Relaxed structures from a DFT study of these cases:
- a Si dangling bond (backed by two Si and one Ge) with added F near the interface of nitrided SiO2 on Si0.75Ge0.25(110) strained to Si
- a Si dangling bond (backed by two Si and one Ge) near the interface of nitrided SiO2 on Si0.75Ge0.25(110) strained to Si

They can include metastable forms and reference structures, such as a clean host or a free molecule. Learned potentials proposed many of the starting structures, and made any amorphous part.

A periodic cell (FGe24H4N8O68Si131, net moment 1 μB), relaxed in r2SCAN:
236
Lattice="10.8886 0 0 0 11.5491 0 -0.7137 -0.4219 31.6983" pbc="T T T"
Si 1.329 7.771 0.493
Si 2.503 5.641 0.66
Si 7.754 1.778 0.846
Si 2.803 9.539 0.828
Si 7.945 5.51 0.905
Si 6.675 7.489 0.887
Si 6.541 11.346 0.91
Si 7.948 9.451 1
Si 1.221 11.343 0.956
Si 2.317 1.879 1.057
Si 6.496 3.696 1.124
Si 1.054 3.854 1.083
Ge 10.776 7.602 2.589
Si 9.302 1.785 2.696
Si 3.756 5.725 2.72
Si 9.299 5.691 2.807
Ge 5.29 7.533 2.841
Si 3.955 9.501 2.815
Si 3.759 1.736 2.914
Si 10.583 3.757 2.935
Si 9.331 9.511 2.877
Si 5.214 11.432 2.856
Si 10.702 11.418 2.86
Ge 5.06 3.739 2.962
Si 7.911 1.824 4.639
Si 2.481 5.674 4.706
Si 7.94 5.658 4.745
Si 1.113 7.567 4.7
Ge 2.507 9.496 4.707
Si 6.571 3.748 4.793
Si 1.128 3.756 4.792
Si 6.584 7.547 4.838
Ge 7.946 9.5 4.823
Si 1.076 11.406 4.828
Si 6.573 11.463 4.77
Ge 2.45 1.781 4.871
Ge 9.227 1.812 6.647
Si 3.874 5.656 6.645
Si 10.604 7.558 6.628
Si 3.915 9.511 6.639
Si 5.273 3.76 6.748
Si 9.262 5.66 6.673
Si 5.225 7.577 6.748
Si 10.591 11.424 6.708
Ge 3.898 1.81 6.82
Ge 10.683 3.755 6.757
Si 9.294 9.491 6.787
Si 5.278 11.411 6.75
Si 2.1 9.495 8.056
Ge 2.52 5.671 8.631
Si 1.023 7.525 8.572
Ge 1.048 -0.039 8.654
Si 7.938 1.797 8.68
Si 1.16 3.714 8.723
Si 6.589 3.714 8.686
Ge 7.948 5.668 8.67
Si 6.567 7.616 8.704
Si 7.966 9.5 8.728
Si 6.611 11.412 8.703
Si 2.519 1.819 8.767
F 3.012 9.45 9.757
Si 9.314 1.794 10.62
Si -0.178 3.689 10.645
Ge 5.226 3.735 10.641
Si 3.877 5.701 10.609
Si -0.158 7.632 10.621
Si -0.208 -0.123 10.677
Ge 5.305 -0.073 10.73
Si 3.829 1.801 10.715
Ge 9.37 5.669 10.665
Si 5.322 7.536 10.697
Si 9.33 9.51 10.659
Si 4.109 9.471 11.045
Si 1.196 -0.127 12.589
Si 7.984 1.818 12.567
Si 1.156 3.693 12.582
Si 6.598 3.692 12.601
Ge 2.505 5.67 12.553
Si 1.149 7.632 12.598
Si 6.612 7.58 12.648
Si 6.644 -0.072 12.716
Si 2.539 1.787 12.677
Ge 7.972 5.638 12.669
Ge 7.997 9.513 12.66
Si 2.556 9.515 12.77
Ge 9.32 1.814 14.534
Si -0.198 3.748 14.491
Si 5.25 3.668 14.507
Ge 3.946 5.654 14.52
Si -0.194 7.596 14.549
Ge -0.151 -0.151 14.561
Si 3.881 1.765 14.643
Si 9.37 5.661 14.599
Si 5.286 7.637 14.576
Si 9.34 9.492 14.646
Si 5.322 -0.107 14.688
Si 3.94 9.559 14.654
Si 1.136 3.729 16.378
Si 6.557 3.694 16.423
Si 2.522 5.601 16.406
Ge 1.291 7.619 16.434
Si 2.444 1.815 16.539
Ge 7.936 5.639 16.529
Si 6.692 7.659 16.46
Si 2.593 9.598 16.549
Si 1.118 -0.126 16.584
Ge 7.962 1.796 16.562
Si 6.622 -0.19 16.707
Si 8.1 9.517 16.658
Si 3.942 5.649 18.217
Si 5.234 3.726 18.328
Si -0.131 3.78 18.322
Si 9.453 5.701 18.345
Si 5.244 7.571 18.253
Si 0.004 7.509 18.4
Si 3.772 1.789 18.465
Si 9.366 1.882 18.481
Si 3.825 9.39 18.524
Si -0.236 -0.067 18.56
Si 5.11 -0.097 18.586
Si 9.496 9.386 18.632
O 0.996 3.98 19.528
O 6.354 4.017 19.542
H 8.503 1.953 19.693
O 3.215 5.854 19.681
O 5.991 7.455 19.713
O 2.778 8.912 19.719
O 0.758 0.214 19.841
O 9.067 5.939 19.956
N 0.667 7.096 20.008
O 8.639 9.038 20.006
O 5.666 0.429 20.102
N 3.186 1.426 20.126
Si 1.863 8.071 20.788
Si 1.69 1.046 20.859
Si 10.298 6.339 20.98
Si 4.643 1.303 21.065
Si 6.023 4.052 21.139
Si 1.075 3.911 21.154
Si 3.461 5.686 21.278
Si 5.935 7.143 21.294
O 4.977 2.857 21.358
O 0.911 2.336 21.497
Si 8.562 8.464 21.53
N 5.208 5.556 21.564
O 1.113 9.241 21.634
O 2.535 4.417 21.686
N -0.205 4.873 21.818
O 7.439 7.329 21.78
O 7.361 3.579 21.939
N 2.828 7.159 21.946
O 9.854 7.571 21.95
O 2.045 0.114 22.116
O 5.145 8.308 22.108
O 8.317 9.768 22.427
O 4.691 0.656 22.535
O 8.25 0.911 22.552
Si 1.727 10.231 22.749
Si 7.824 2.432 23.02
Si 3.816 8.131 23.018
O 3.089 9.546 23.297
Si 10.031 4.497 23.385
Si 8.055 11.037 23.367
O 9.203 3.092 23.59
Si 5.525 0.768 23.918
O 9.004 5.65 23.863
O 0.673 10.459 23.914
O 6.494 2.116 23.959
O 6.546 11.053 23.97
O 0.505 4.471 24.273
O 4.246 7.561 24.474
O 9.064 10.883 24.61
O 6.768 6.845 24.719
O 4.417 0.69 25.104
Si -0.323 10.65 25.139
Si 8.184 6.176 25.162
Si 5.357 6.975 25.501
Si 0.945 5.207 25.636
O 0.811 6.843 25.582
O 4.857 5.514 25.921
O 9.068 7.339 25.85
O 0.063 0.435 25.972
O 2.412 4.664 26.053
H 7.911 5.07 26.086
O -0.176 9.331 26.074
Si -0.345 7.742 26.343
Si 4.129 -0.071 26.505
O 4.928 10.095 26.485
O -0.228 4.79 26.677
Si 3.847 4.687 26.838
O 5.582 7.738 26.924
O 2.594 11.092 26.909
O 4.636 3.28 27.039
Si -0.431 0.832 27.459
O 8.97 0.191 27.6
Si 5.622 9.192 27.62
O 4.742 0.799 27.713
O -0.44 2.413 27.696
O 7.137 9.724 27.813
O -0.249 7.449 27.933
Si -0.177 3.962 28.047
Si 4.837 2.286 28.306
O 3.603 5.326 28.313
Si 1.889 10.757 28.347
O 0.61 0.17 28.519
Si 8.201 10.681 28.548
O 1.486 9.212 28.598
O 1.281 4.189 28.681
O 9.62 4.566 29.075
O 4.82 9.236 29.055
O 6.191 2.289 29.188
Si 0.708 7.889 29.154
O 9.331 9.726 29.198
O 3.618 2.686 29.272
Si 2.335 5.234 29.33
O 1.79 6.738 29.447
O 2.969 11.073 29.528
O 7.44 -0.005 29.683
O 8.598 2.4 29.948
Si 7.261 1.533 30.173
Si 3.999 10.019 30.232
Si 9.128 3.844 30.434
H 2.696 0.975 30.723
N -0.113 8.028 30.676
Si 9.66 9.34 30.729
Si 3.417 3.096 30.824
N 2.644 4.649 30.913
O 8.07 4.801 31.193
O 3.103 9.059 31.191
O 4.963 10.891 31.188
N 2.603 1.733 31.393
O -0.521 3.498 31.386
H 5.058 7.108 31.4
O 8.271 8.93 31.422
O -0.587 10.662 31.43
O 4.871 3.337 31.465

A periodic cell (FGe24H4N8O68Si131, net moment 1 μB), relaxed in r2SCAN:
236
Lattice="10.8886 0 0 0 11.5491 0 -0.7137 -0.4219 31.6983" pbc="T T T"
Si 1.345 7.773 0.5
Si 2.524 5.642 0.661
Si 7.763 1.774 0.855
Si 7.959 5.513 0.913
Si 6.686 7.493 0.892
Si 2.81 9.54 0.867
Si 6.546 11.346 0.913
Si 7.958 9.455 1.004
Si 1.238 11.347 0.971
Si 2.337 1.885 1.065
Si 6.513 3.698 1.131
Si 1.068 3.859 1.084
Ge 10.792 7.608 2.591
Si 9.316 1.779 2.701
Si 3.781 5.724 2.712
Si 9.315 5.697 2.814
Si 3.781 1.747 2.923
Si 10.593 3.755 2.933
Ge 5.306 7.537 2.851
Si 3.953 9.501 2.879
Si 9.342 9.514 2.88
Si 5.22 11.429 2.861
Si 10.717 11.415 2.873
Ge 5.098 3.742 2.982
Si 7.948 1.801 4.661
Si 2.495 5.676 4.683
Si 1.127 7.573 4.698
Si 6.625 3.746 4.813
Si 1.142 3.758 4.784
Si 7.98 5.677 4.769
Si 6.6 7.555 4.846
Ge 2.518 9.495 4.788
Ge 7.965 9.506 4.828
Si 1.092 11.415 4.841
Si 6.58 11.461 4.773
Ge 2.47 1.785 4.879
Si 3.896 5.642 6.603
Ge 9.264 1.793 6.677
Ge 10.69 3.748 6.744
Si 5.297 3.753 6.742
Si 9.324 5.697 6.695
Si 10.673 7.605 6.66
Ge 3.909 1.815 6.829
Si 5.233 7.577 6.753
Si 3.898 9.514 6.751
Si 9.316 9.513 6.788
Si 5.284 11.41 6.751
Si 10.662 11.406 6.76
Ge 2.518 5.599 8.541
Si 1.131 7.594 8.601
Si 6.612 -0.108 8.702
Si 7.938 1.816 8.685
Si 1.146 3.685 8.704
Si 6.567 3.741 8.705
Ge 7.968 5.661 8.658
Si 6.606 7.621 8.682
Si 2.549 9.482 8.675
Si 7.978 9.519 8.718
Ge 1.156 11.424 8.706
Si 2.529 1.809 8.776
Si 9.31 1.803 10.617
Si -0.175 3.689 10.646
Ge 5.158 3.858 10.642
Si 3.713 5.943 10.602
F 2.629 7.365 10.603
Si -0.172 7.622 10.617
Si 5.343 7.63 10.643
Si 3.882 9.507 10.645
Si -0.212 -0.127 10.673
Ge 5.232 -0.091 10.677
Si 3.85 1.868 10.709
Ge 9.361 5.668 10.657
Si 9.319 9.512 10.661
Si 7.941 1.812 12.542
Si 1.177 -0.139 12.587
Si 1.13 3.652 12.604
Si 6.565 3.716 12.57
Ge 2.483 5.594 12.634
Si 1.115 7.607 12.621
Si 6.593 7.611 12.608
Si 2.538 9.499 12.603
Si 6.585 -0.074 12.663
Si 2.532 1.763 12.659
Ge 7.951 5.652 12.65
Ge 7.982 9.53 12.659
Ge 9.267 1.805 14.525
Si -0.247 3.733 14.49
Si 5.249 3.654 14.505
Si 5.262 7.638 14.537
Si 3.9 9.559 14.534
Ge -0.169 -0.145 14.558
Si 3.865 1.762 14.629
Ge 3.943 5.638 14.555
Si 9.34 5.671 14.591
Si -0.225 7.603 14.559
Si 5.295 -0.12 14.656
Si 9.315 9.51 14.651
Si 1.105 3.724 16.369
Si 6.542 3.684 16.424
Si 2.492 5.596 16.414
Ge 1.269 7.624 16.427
Si 6.662 7.662 16.433
Si 2.429 1.814 16.528
Ge 7.909 5.637 16.52
Si 2.587 9.593 16.473
Si 1.107 -0.128 16.573
Ge 7.933 1.777 16.563
Si 6.58 -0.199 16.689
Si 8.07 9.517 16.656
Si 3.914 5.645 18.214
Si 5.221 7.566 18.233
Si 5.215 3.724 18.323
Si -0.155 3.776 18.316
Si 9.433 5.703 18.334
Si -0.011 7.509 18.392
Si 3.746 1.794 18.463
Si 9.35 1.87 18.473
Si 3.799 9.386 18.48
Si -0.244 -0.074 18.552
Si 5.075 -0.102 18.572
Si 9.476 9.385 18.623
O 0.971 3.982 19.524
O 6.336 4.019 19.536
H 8.492 1.931 19.689
O 3.197 5.852 19.681
O 5.966 7.455 19.696
O 2.745 8.904 19.672
O 0.738 0.213 19.842
O 9.052 5.939 19.948
N 0.649 7.096 20.002
O 8.623 9.043 20
O 5.636 0.417 20.091
N 3.164 1.427 20.126
Si 1.852 8.073 20.767
Si 1.668 1.049 20.86
Si 10.281 6.342 20.974
Si 4.624 1.298 21.059
Si 1.056 3.915 21.15
Si 6.006 4.05 21.134
Si 3.446 5.687 21.275
Si 5.919 7.144 21.278
O 4.965 2.852 21.352
O 0.89 2.34 21.494
Si 8.546 8.465 21.522
N 5.192 5.556 21.558
O 1.11 9.248 21.615
O 2.516 4.42 21.684
N -0.222 4.878 21.816
O 7.423 7.328 21.764
O 7.346 3.578 21.933
N 2.818 7.168 21.933
O 9.838 7.574 21.944
O 2.02 0.123 22.123
O 5.135 8.312 22.095
O 8.302 9.767 22.424
O 4.677 0.654 22.532
O 8.241 0.912 22.552
Si 1.715 10.231 22.74
Si 7.811 2.434 23.015
Si 3.807 8.137 23.007
O 3.082 9.552 23.285
Si 10.017 4.501 23.382
Si 8.045 11.036 23.365
O 9.188 3.097 23.587
Si 5.514 0.767 23.913
O 8.993 5.655 23.864
O 0.66 10.434 23.911
O 6.481 2.117 23.954
O 6.537 11.054 23.968
O 0.493 4.472 24.27
O 4.239 7.572 24.466
O 9.056 10.88 24.608
O 6.761 6.855 24.723
O 4.412 0.687 25.106
Si -0.332 10.638 25.137
Si 8.172 6.175 25.164
Si 5.346 6.982 25.497
Si 0.938 5.199 25.634
O 0.804 6.835 25.589
O 4.843 5.519 25.909
O 9.06 7.326 25.866
O 0.063 0.421 25.97
O 2.405 4.652 26.05
H 7.892 5.062 26.079
O -0.19 9.322 26.078
Si -0.352 7.733 26.351
Si 4.135 -0.07 26.511
O 4.947 10.103 26.497
O -0.231 4.777 26.678
Si 3.843 4.686 26.831
O 5.565 7.737 26.927
O 2.604 11.083 26.919
O 4.645 3.285 27.04
Si -0.429 0.819 27.458
O 8.971 0.177 27.599
Si 5.622 9.186 27.633
O 4.743 0.804 27.718
O -0.439 2.4 27.698
O 7.142 9.701 27.839
O -0.251 7.445 27.942
Si -0.177 3.949 28.047
Si 4.848 2.292 28.306
O 3.597 5.326 28.305
Si 1.894 10.748 28.354
O 0.612 0.16 28.519
O 1.494 9.202 28.604
Si 8.207 10.671 28.557
O 1.28 4.179 28.684
O 9.618 4.556 29.072
O 4.814 9.231 29.067
O 6.204 2.29 29.189
Si 0.71 7.883 29.16
O 9.347 9.73 29.209
O 3.633 2.692 29.277
Si 2.335 5.226 29.328
O 1.788 6.729 29.453
O 2.965 11.063 29.545
O 7.448 -0.008 29.687
O 8.608 2.395 29.969
Si 7.268 1.53 30.179
Si 4.005 10.019 30.25
Si 9.139 3.843 30.44
H 2.704 0.976 30.725
N -0.1 8.03 30.686
Si 9.676 9.344 30.74
Si 3.431 3.098 30.829
N 2.654 4.648 30.911
O 8.086 4.803 31.204
O 3.131 9.071 31.244
O 4.98 10.903 31.184
N 2.618 1.734 31.397
O -0.499 3.507 31.381
H 5.073 7.107 31.401
O 8.284 8.937 31.43
O -0.569 10.663 31.445
O 4.882 3.34 31.477

A periodic cell (FGe24H4N8O68Si131, charge -1), relaxed in r2SCAN:
236
Lattice="10.8886 0 0 0 11.5491 0 -0.7137 -0.4219 31.6983" pbc="T T T"
Si 1.318 7.77 0.504
Si 2.493 5.64 0.67
Si 7.751 1.779 0.848
Si 2.807 9.532 0.811
Si 7.946 5.502 0.91
Si 6.683 7.483 0.89
Si 6.541 11.343 0.917
Si 7.95 9.45 1.008
Si 1.22 11.339 0.959
Si 2.318 1.873 1.069
Si 6.49 3.696 1.125
Si 1.051 3.846 1.093
Ge 10.771 7.595 2.599
Si 9.296 1.781 2.703
Si 3.752 5.722 2.724
Si 9.291 5.685 2.814
Ge 5.296 7.522 2.841
Si 3.974 9.491 2.774
Si 3.759 1.728 2.921
Si 10.578 3.753 2.942
Si 9.329 9.509 2.887
Si 5.22 11.427 2.86
Si 10.702 11.417 2.863
Ge 5.053 3.734 2.963
Si 7.901 1.819 4.646
Si 2.473 5.674 4.711
Si 1.114 7.576 4.709
Ge 2.534 9.492 4.665
Si 6.562 3.74 4.796
Si 1.125 3.75 4.801
Si 7.93 5.647 4.753
Si 6.579 7.541 4.848
Ge 7.942 9.494 4.839
Si 1.08 11.385 4.83
Si 6.567 11.457 4.783
Ge 2.44 1.77 4.872
Ge 9.242 1.779 6.642
Si 3.88 9.508 6.642
Si 3.872 5.657 6.653
Si 9.267 5.661 6.668
Si 10.62 7.56 6.654
Si 10.634 11.39 6.735
Ge 3.891 1.801 6.826
Ge 10.671 3.744 6.762
Si 5.263 3.754 6.753
Si 5.21 7.589 6.756
Si 9.303 9.483 6.794
Si 5.262 11.393 6.76
Si 1.774 9.509 7.618
Ge 2.518 5.68 8.641
Si 1.046 7.548 8.597
Ge 1.08 -0.058 8.698
Si 7.942 1.792 8.674
Si 1.165 3.715 8.721
Si 6.593 3.708 8.686
Ge 7.947 5.665 8.663
Si 6.564 7.613 8.708
Si 7.962 9.498 8.726
Si 6.608 11.411 8.709
Si 2.517 1.816 8.78
F 3.038 9.418 9.757
Si 9.317 1.793 10.619
Si -0.178 3.692 10.642
Ge 5.232 3.738 10.646
Si 3.89 5.704 10.611
Si -0.149 7.634 10.627
Si -0.204 -0.119 10.691
Ge 5.298 -0.088 10.736
Si 3.84 1.802 10.715
Ge 9.374 5.674 10.66
Si 5.329 7.543 10.712
Si 9.336 9.511 10.657
Si 4.068 9.464 11.001
Ge 2.508 5.676 12.55
Si 1.198 -0.127 12.599
Si 7.986 1.816 12.565
Si 1.16 3.696 12.579
Si 6.604 3.695 12.604
Si 1.152 7.64 12.606
Si 6.645 -0.074 12.713
Si 2.542 1.788 12.674
Ge 7.98 5.639 12.669
Si 6.622 7.58 12.654
Ge 8.004 9.515 12.66
Si 2.565 9.518 12.773
Ge 9.324 1.816 14.532
Si -0.192 3.749 14.49
Si 5.253 3.673 14.508
Ge 3.949 5.66 14.519
Ge -0.144 -0.148 14.571
Si 3.885 1.77 14.64
Si 9.378 5.663 14.599
Si -0.189 7.599 14.554
Si 5.292 7.641 14.578
Si 9.346 9.496 14.648
Si 5.327 -0.102 14.688
Si 3.945 9.563 14.656
Si 1.141 3.732 16.379
Si 6.561 3.697 16.424
Si 2.526 5.605 16.406
Ge 1.296 7.623 16.438
Si 2.45 1.817 16.539
Ge 7.942 5.642 16.53
Si 6.696 7.661 16.463
Si 1.123 -0.123 16.593
Ge 7.968 1.8 16.561
Si 2.6 9.601 16.553
Si 6.627 -0.184 16.708
Si 8.103 9.52 16.659
Si 3.945 5.653 18.217
Si 5.238 3.729 18.328
Si -0.125 3.783 18.322
Si 9.457 5.704 18.346
Si 5.248 7.574 18.253
Si 0.008 7.513 18.4
Si 3.776 1.791 18.464
Si 9.371 1.886 18.481
Si 3.83 9.394 18.526
Si -0.23 -0.064 18.564
Si 5.117 -0.094 18.585
Si 9.498 9.389 18.631
O 1 3.982 19.534
O 6.355 4.02 19.548
H 8.514 1.958 19.698
O 3.22 5.858 19.686
O 5.991 7.456 19.719
O 2.787 8.917 19.73
O 0.754 0.216 19.857
O 9.072 5.941 19.961
N 0.671 7.099 20.014
O 8.642 9.041 20.009
O 5.67 0.433 20.107
N 3.188 1.429 20.13
Si 1.868 8.075 20.79
Si 1.693 1.05 20.864
Si 10.302 6.343 20.982
Si 4.645 1.306 21.065
Si 6.023 4.055 21.142
Si 1.079 3.914 21.157
Si 3.464 5.69 21.28
Si 5.937 7.145 21.297
O 4.98 2.859 21.368
O 0.917 2.34 21.507
Si 8.565 8.464 21.529
N 5.21 5.559 21.572
O 1.116 9.243 21.64
O 2.538 4.421 21.692
N -0.201 4.877 21.823
O 7.441 7.331 21.785
O 7.362 3.584 21.944
N 2.83 7.162 21.951
O 9.856 7.572 21.955
O 2.049 0.119 22.124
O 5.149 8.31 22.115
O 8.318 9.768 22.429
O 4.693 0.657 22.536
O 8.249 0.913 22.551
Si 1.731 10.234 22.752
Si 7.826 2.434 23.02
Si 3.818 8.132 23.021
O 3.093 9.549 23.301
Si 10.034 4.497 23.386
Si 8.056 11.039 23.366
O 9.207 3.091 23.59
Si 5.526 0.77 23.918
O 9.004 5.647 23.865
O 0.677 10.46 23.918
O 6.497 2.117 23.962
O 6.548 11.055 23.971
O 0.504 4.472 24.279
O 4.245 7.562 24.478
O 9.066 10.889 24.607
O 6.767 6.84 24.717
O 4.417 0.692 25.102
Si -0.322 10.653 25.14
Si 8.184 6.176 25.163
Si 5.358 6.974 25.503
Si 0.943 5.212 25.642
O 0.807 6.846 25.581
O 9.066 7.342 25.847
O 4.857 5.515 25.926
O 0.064 0.439 25.97
O 2.412 4.672 26.055
H 7.912 5.072 26.09
O -0.182 9.333 26.072
Si -0.349 7.745 26.346
Si 4.128 -0.069 26.504
O 4.93 10.098 26.479
O -0.23 4.796 26.681
Si 3.846 4.69 26.845
O 5.589 7.742 26.92
O 2.592 11.09 26.9
O 4.631 3.28 27.041
Si -0.429 0.835 27.46
O 8.973 0.194 27.598
Si 5.627 9.198 27.616
O 4.739 0.802 27.709
O -0.436 2.417 27.688
O 7.142 9.73 27.8
O -0.256 7.453 27.933
Si -0.174 3.964 28.052
Si 4.831 2.287 28.311
O 3.605 5.328 28.318
Si 1.891 10.757 28.343
O 0.615 0.176 28.515
Si 8.202 10.685 28.549
O 1.478 9.214 28.586
O 1.289 4.188 28.672
O 4.826 9.239 29.047
O 9.627 4.564 29.082
O 6.188 2.29 29.186
Si 0.703 7.892 29.157
O 9.329 9.728 29.196
O 3.611 2.686 29.274
Si 2.335 5.235 29.336
O 1.786 6.738 29.432
O 2.978 11.074 29.513
O 7.43 -0.002 29.673
O 8.596 2.398 29.932
Si 7.258 1.535 30.178
Si 3.997 10.014 30.228
Si 9.133 3.833 30.441
H 2.692 0.974 30.727
N -0.118 8.027 30.673
Si 9.659 9.343 30.731
Si 3.41 3.096 30.83
N 2.636 4.649 30.915
O 3.078 9.044 31.147
O 8.076 4.79 31.197
O 4.954 10.876 31.195
N 2.593 1.734 31.394
O -0.517 3.472 31.384
H 5.065 7.107 31.402
O 8.268 8.941 31.421
O -0.578 10.665 31.417
O 4.867 3.336 31.461

A periodic cell (FGe24H4N8O68Si131, net moment 1 μB), relaxed in r2SCAN:
236
Lattice="10.8886 0 0 0 11.5491 0 -0.7137 -0.4219 31.6983" pbc="T T T"
Si 1.361 7.769 0.502
Si 2.537 5.638 0.665
Si 7.781 1.773 0.848
Si 2.832 9.537 0.846
Si 7.976 5.505 0.908
Si 6.709 7.485 0.877
Si 6.569 11.34 0.907
Si 7.976 9.449 1.002
Si 1.256 11.343 0.966
Si 2.358 1.878 1.062
Si 6.529 3.693 1.129
Si 1.087 3.849 1.081
Ge 10.805 7.598 2.597
Si 9.333 1.778 2.696
Si 3.801 5.72 2.72
Si 9.332 5.687 2.807
Ge 5.331 7.529 2.833
Si 3.987 9.494 2.838
Si 3.81 1.734 2.913
Si 10.614 3.75 2.93
Si 9.36 9.508 2.879
Si 5.253 11.423 2.855
Si 10.732 11.413 2.866
Ge 5.115 3.736 2.981
Si 7.97 1.807 4.66
Si 2.522 5.673 4.7
Si 1.151 7.561 4.699
Ge 2.541 9.485 4.72
Si 1.186 3.747 4.767
Si 6.638 3.746 4.815
Si 8.002 5.671 4.762
Si 6.623 7.545 4.828
Ge 7.988 9.499 4.831
Si 1.118 11.398 4.825
Si 6.609 11.459 4.772
Ge 2.496 1.771 4.864
Si 3.907 5.655 6.641
Ge 9.325 1.801 6.654
Ge -0.133 3.752 6.729
Si 5.304 3.761 6.745
Si 9.373 5.669 6.668
Si 5.255 7.577 6.729
Si 10.701 7.589 6.673
Si 3.92 9.507 6.672
Si 5.303 11.407 6.743
Si 10.684 11.396 6.745
Ge 3.933 1.811 6.816
Si 9.344 9.493 6.794
Si 2.527 9.485 8.542
Si 7.998 1.82 8.648
Ge 8.023 5.642 8.623
Ge 2.541 5.666 8.627
Si 1.146 7.604 8.634
Si 6.651 7.575 8.633
Ge 1.164 -0.114 8.703
Si 6.674 -0.102 8.66
Si 1.174 3.715 8.72
Si 6.622 3.719 8.675
Si 7.988 9.505 8.714
Si 2.54 1.826 8.755
Si 4.311 9.482 9.993
Ge 5.319 -0.049 10.639
Si 9.319 1.803 10.614
Si -0.171 3.693 10.644
Ge 5.234 3.747 10.631
Si 3.891 5.715 10.594
Si 5.36 7.516 10.562
Si -0.16 7.647 10.627
Si -0.215 -0.12 10.668
Si 3.842 1.814 10.695
Ge 9.382 5.673 10.65
Si 9.325 9.517 10.655
F 3.26 9.338 11.617
Si 7.947 1.802 12.548
Ge 2.498 5.7 12.543
Si 1.103 -0.059 12.624
Si 1.156 3.71 12.577
Si 6.592 3.699 12.585
Ge 7.935 5.674 12.634
Si 6.544 7.611 12.58
Ge 7.965 9.517 12.643
Si 6.586 -0.087 12.676
Si 2.536 1.796 12.664
Si 1.022 7.584 12.672
Si 2.273 9.525 12.975
Ge 9.258 1.833 14.536
Si 5.231 3.677 14.491
Si -0.235 3.756 14.473
Ge 3.92 5.661 14.516
Si 5.24 7.651 14.535
Ge -0.225 -0.127 14.602
Si 3.856 1.778 14.637
Si 9.291 5.647 14.603
Si -0.291 7.572 14.613
Si 9.285 9.498 14.649
Si 5.279 -0.1 14.664
Si 3.883 9.57 14.669
Si 1.092 3.737 16.368
Si 6.502 3.698 16.429
Si 2.487 5.604 16.399
Ge 1.251 7.619 16.447
Si 6.643 7.67 16.43
Si 2.411 1.827 16.533
Ge 7.876 5.639 16.538
Si 1.083 -0.114 16.596
Ge 7.91 1.807 16.566
Si 2.548 9.602 16.568
Si 6.575 -0.186 16.692
Si 8.052 9.523 16.661
Si 3.902 5.654 18.216
Si 5.209 7.572 18.237
Si 5.186 3.727 18.333
Si -0.171 3.786 18.316
Si 9.41 5.707 18.346
Si -0.033 7.512 18.408
Si 3.73 1.793 18.468
Si 9.326 1.888 18.479
Si 3.794 9.391 18.534
Si -0.273 -0.06 18.567
Si 5.07 -0.091 18.579
Si 9.459 9.391 18.632
O 0.958 3.983 19.521
O 6.319 4.011 19.537
H 8.468 1.961 19.695
O 3.178 5.873 19.68
O 5.982 7.441 19.685
O 2.75 8.912 19.73
O 0.718 0.217 19.851
O 9.034 5.937 19.961
N 0.633 7.098 20.012
O 8.609 9.046 20.01
O 5.634 0.435 20.093
N 3.151 1.424 20.131
Si 1.833 8.069 20.794
Si 1.655 1.048 20.866
Si 10.266 6.34 20.984
Si 4.613 1.303 21.064
Si 1.046 3.914 21.148
Si 5.995 4.05 21.135
Si 3.433 5.689 21.274
Si 5.911 7.143 21.27
O 4.949 2.857 21.36
O 0.879 2.341 21.497
Si 8.534 8.468 21.533
N 5.181 5.558 21.552
O 1.085 9.241 21.638
O 2.511 4.415 21.673
N -0.229 4.877 21.819
O 7.408 7.336 21.775
O 7.337 3.579 21.931
N 2.798 7.157 21.953
O 9.823 7.571 21.953
O 2.009 0.119 22.126
O 5.112 8.313 22.068
O 8.301 9.77 22.434
O 4.671 0.653 22.533
O 8.238 0.915 22.555
Si 1.705 10.229 22.75
Si 7.806 2.437 23.015
Si 3.8 8.135 23.005
O 3.076 9.551 23.284
Si 10.019 4.499 23.389
Si 8.044 11.042 23.373
O 9.182 3.099 23.589
Si 5.51 0.77 23.914
O 9 5.657 23.872
O 0.659 10.438 23.925
O 6.475 2.121 23.952
O 6.534 11.058 23.971
O 0.497 4.469 24.271
O 4.252 7.577 24.459
O 9.054 10.889 24.616
O 6.771 6.855 24.72
O 4.407 0.692 25.105
Si -0.335 10.641 25.148
Si 8.177 6.173 25.171
Si 5.355 6.985 25.492
Si 0.946 5.202 25.634
O 0.806 6.838 25.584
O 4.849 5.523 25.903
O 9.063 7.322 25.879
O 0.069 0.424 25.976
O 2.414 4.658 26.047
H 7.892 5.059 26.083
O -0.195 9.323 26.086
Si -0.347 7.732 26.356
Si 4.14 -0.068 26.51
O 4.96 10.109 26.49
O -0.221 4.78 26.679
Si 3.853 4.689 26.828
O 5.577 7.741 26.92
O 2.611 11.08 26.916
O 4.656 3.289 27.034
Si -0.417 0.823 27.465
O 8.983 0.183 27.606
Si 5.638 9.191 27.623
O 4.75 0.808 27.714
O -0.42 2.404 27.7
O 7.159 9.704 27.826
O -0.235 7.44 27.944
Si -0.16 3.953 28.049
Si 4.86 2.295 28.302
O 3.613 5.329 28.303
Si 1.906 10.749 28.354
O 0.626 0.162 28.523
O 1.503 9.204 28.601
Si 8.22 10.671 28.556
O 1.299 4.184 28.681
O 9.638 4.556 29.076
O 4.833 9.235 29.057
O 6.218 2.289 29.182
Si 0.727 7.883 29.161
O 9.358 9.727 29.207
O 3.647 2.699 29.273
Si 2.354 5.229 29.33
O 1.809 6.732 29.453
O 2.983 11.066 29.537
O 7.453 -0.012 29.684
O 8.624 2.388 29.956
Si 7.281 1.528 30.172
Si 4.02 10.017 30.24
Si 9.158 3.833 30.438
H 2.719 0.975 30.716
N -0.084 8.027 30.687
Si 9.693 9.343 30.738
Si 3.445 3.097 30.827
N 2.67 4.648 30.913
O 8.105 4.79 31.201
O 3.137 9.059 31.212
O 4.99 10.894 31.185
N 2.631 1.732 31.389
O -0.482 3.488 31.378
H 5.099 7.103 31.384
O 8.304 8.933 31.429
O -0.551 10.664 31.437
O 4.896 3.335 31.476
